First-principles data

Calculations on γ-Ni2SiO4 ((110)-plane biaxial strain: -1.6%) with rigid-ion Morse (force field) yield an energy relative to the unstrained structure of 6.045 meV per atom and a mean in-plane stress σ_∥ (positive = tensile) of -6.519 GPa. With GGA-PBEsol, we obtain for Ru4RhAg (P-6m2) a C33 of 444.6 GPa, a C44 of 75.38 GPa, a Drude ħω_p (rms average over x, y and z) of 6.529 eV, an in-plane Drude plasma frequency of 7.252 eV, a c-axis Drude plasma frequency of 4.766 eV and a directionally averaged resistivity–mean free path product of 6.394 10⁻¹⁶ Ω m².